Computed values

crystal & symmetry & system & functional & remark & effective mass of electrons [m0] \\
\hline
Be2HgZnTe4 & P3m1 & - & r2SCAN & - & 0.15 \\
tetragonal CdZn2S3 & I-4m2, #119 & +2.25% biaxial strain in the (001) plane & PBEsol & - & 0.15 \\
triclinic LiCuZnSnS2Se2 & P1, #1 & - & PBEsol & - & 0.12 \\
trigonal LiMgTeI & P3m1, #156 & - & r2SCAN & - & 0.22 \\
tetragonal K5RbTe2F2 & I4/mmm, #139 & - & r2SCAN & - & 0.29 \\
HfTi2C3 & P3m1 & - & PBEsol & doubtful: the gap is so narrow that the bands may be inverted & 0.52 \\
trigonal Na2RhO2F & P-3m1, #164 & - & r2SCAN & - & 1.43 \\
monoclinic AlIn2Ga2As5 & Cm, #8 & - & HISS & - & 0.08 \\
Cd2Mg3S3Se2 & R3m & - & LDA & - & 0.16 \\
trigonal Rb2NaRhBr6 & P-3m1, #164 & - & r2SCAN+D3(BJ) & - & 1.01 \\
rhombohedral BiAlF6 & R-3, #148 & - & LDA & doubtful & 0.94 \\
orthorhombic Sr2OBr2 & Ibam, #72 & - & PBEsol & - & 0.33 \\
Mg4Cd2TeSe5 & P1 & - & revTPSS & - & 0.17 \\
orthorhombic BeHgCdSe3 & Imm2, #44 & - & WC & - & 0.05 \\
tetragonal CaCu2SiTe4 & I-42m, #121 & - & r2SCAN & doubtful & 0.58 \\
CsRbI2 & P4/mmm & - & r2SCAN & - & 0.30 \\
orthorhombic Rb4IBr3F4 & Amm2, #38 & - & HISS & - & 1.07 \\
RbNaSn2Cl6 & R3 & - & PBEsol & - & 1.29 \\
orthorhombic SrAlGaPo4 & I222, #23 & - & r2SCAN & - & 0.22 \\
orthorhombic In2Ga3BP6 & Pmm2, #25 & - & BEEF-vdW & - & 0.37 \\
TlGaF4 & P4/mmm & - & r2SCAN & - & 0.56 \\
monoclinic Na2LaBiS4 & P2/m, #10 & - & PBEsol & doubtful & 0.39 \\
monoclinic Ca2MgAsClI2 & Pm, #6 & - & r2SCAN & - & 0.38 \\
cubic NaK3ZrSe4 & P-43m, #215 & - & LDA+SOC & - & 0.86 \\
KBa2O6At & R-3 & - & LAK & - & 0.77 \\
tetragonal Sc7AlN8 & I4/mmm, #139 & - & r2SCAN & - & 0.25 \\
BaSrBiSbO6 & Cm & - & PBEsol & - & 0.40 \\
orthorhombic Cs3RbBr3I & Amm2, #38 & - & r2SCAN & - & 0.38 \\
rhombohedral Pb3PtS7Te & R3m, #160 & - & HSE06 & - & 0.65 \\
orthorhombic Al5P2As2Sb & Imm2, #44 & - & PBEsol & - & 0.33 \\
monoclinic Li2GeSeTe & P21/m, #11 & - & vdW-DF-cx & - & 0.25 \\
Ga5Al2As4Sb3 & R3m & - & HSE06 & doubtful: the gap is so narrow that the bands may be inverted & 0.06 \\